## amorphous InGaZnO₄, In atom (bonded to 6 O; 2.78 Å from the defect) at interstitial H (charge +1; as a hydroxyl; nearest metals Zn at 2.2 Å, In at 2.6 Å, Ga at 2.7 Å, In at 2.8 Å and Ga at 2.9 Å)
HSE06 on r²SCAN geometries results
remark: such values missed their lab check, which had only other elements; a learned potential made the glass
¹¹⁵In nuclear quadrupole coupling constant (C_Q): 111 MHz